DFT results

Task: estimate the MS2 result for NaBr (space group Fm-3m) (on the lattice of NaCl).
Answer: hole mass (harmonic mean over directions) 0.882 m_e